DFT results

Task: estimate the r²SCAN result for C-site Sn (Sn(C)) in zinc blende SiC (charge +2, 2 unpaired electrons) (remark: rough, as its electronic state depends on the k-points).
Answer: distance from Sn to Si (the nearest Si) 2.29 Å, stretching force constant between Sn and Si (the nearest Si) 18.1 eV/Å², distance from Sn to Si (the 2nd to 4th nearest Si) 2.35 Å and stretching force constant between Sn and Si (the 2nd to 4th nearest Si) 11.6 eV/Å²